Task: estimate the r2SCAN+rVV10 result for a Pt(111)/C(110) (diamond type) stack.
Answer: interfacial spacing d 1.86 Å

Task: estimate the HSE06 + SOC result for the In0.5Ga0.5P/In0.25Al0.75As0.75P0.25 heterojunction, (001) orientation, at the in-plane lattice constant of GaAs.
Answer: ΔE_c (In0.25Al0.75As0.75P0.25 relative to In0.5Ga0.5P) 0.006 eV, ΔE_v (In0.5Ga0.5P relative to In0.25Al0.75As0.75P0.25) -0.039 eV, theoretical E_g(In0.5Ga0.5P) 1.940 eV and theoretical E_g(In0.25Al0.75As0.75P0.25) 1.907 eV

Q: What does HSE06 hybrid DFT give for Al_Si substitutional impurity at the Ti5Si3(10-11)∥Si(001) interface (sheet concentration of 1.69×10¹⁴ atoms/cm²) (remark: another sort of site lies lower; a nearly equal site gives another shift; an idealized interface; the same calculation in r2SCAN failed its lab check)?
A: The electron Schottky barrier height shift, doped minus undoped is 0.47 eV.

Q: What does HSE06 + SOC give for the Al0.8125Ga0.1875Sb/Al0.5625Ga0.4375Sb heterojunction, (001) orientation, at the in-plane lattice constant of GaSb?
A: The ΔE_c (Al0.5625Ga0.4375Sb relative to Al0.8125Ga0.1875Sb) is -0.026 eV, the ΔE_v (Al0.8125Ga0.1875Sb relative to Al0.5625Ga0.4375Sb) is -0.113 eV, the theoretical E_g(Al0.8125Ga0.1875Sb) is 1.371 eV and the theoretical E_g(Al0.5625Ga0.4375Sb) is 1.232 eV.

Q: What does HSE06 hybrid DFT give for P_Si substitutional impurity at the Sc3Si5(11-20)∥Si(001) interface (sheet concentration of 1.12×10¹⁴ atoms/cm²) (remark: an idealized interface; the same calculation in r2SCAN failed its lab check)?
A: The relative energy E_rel on an interior Si lattice site (main interface site taken as zero) is 1.40 eV, the E(Si site, 3rd atomic layer of Si) − E(main interface site) is 0.80 eV, the ΔE vs. main interface site (Si site, 3rd atomic layer of Sc3Si5) is 0.00 eV and the energy at the Si site in bulk Sc3Si5 relative to the main interface site is 0.61 eV.

Task: estimate the r2SCAN+rVV10 result for a Hf(0001)/calcite-type CaCO3(10−14) stack.
Answer: interfacial spacing d 1.63 Å

Q: What does HSE06 + SOC give for CdTe/Hg0.5625Cd0.4375Te on CdTe(001)?
A: The ΔE_c (Hg0.5625Cd0.4375Te relative to CdTe) is -0.672 eV, the ΔE_v (CdTe relative to Hg0.5625Cd0.4375Te) is -0.279 eV, the theoretical E_g(CdTe) is 1.266 eV and the theoretical E_g(Hg0.5625Cd0.4375Te) is 0.315 eV.

Task: estimate the r2SCAN meta-GGA result for a Gd3Si5/InGaP2(001) stack.
Answer: interface energy E_int -0.33 J/m2

Q: What does HSE06 hybrid DFT give for Mn incorporated on Ga or In sites at the In0.25Ga0.75As/GaAs(001) heterojunction interface (sheet concentration of 1.56×10¹⁴ atoms/cm²)?
A: The energy at the Ga site in bulk GaAs relative to the main interface site is 0.21 eV, the substitutional impurity energy on the gallium site in the second atomic plane of In0.25Ga0.75As, referenced to the principal interface site is 0.00 eV and the energy at the Ga site in bulk In0.25Ga0.75As relative to the main interface site is -0.03 eV.

Q: What does r2SCAN+rVV10 give for Ag4SiO4(101) [P4_2/n] on top of Bi2Te3(0001) [R-3m]?
A: The W_sep is 0.70 J/m2, the closest atomic contact across the interface is 2.68 Å and the interface dipole is 0.61 eV.

Task: estimate the r2SCAN+rVV10 result for NdB6(111) [Pm-3m] on top of AlAsO4(0001) [P3_121] (remark: this method failed a lab check: work of separation).
Answer: W_sep 0.73 J/m2

Q: What does r2SCAN meta-GGA give for largely disordered MoSr on amorphous Al2O3 with 4.5 O/nm² between them (remark: a learned potential made the glass)?
A: The Φ_m of the separated electrode is 2.813 eV.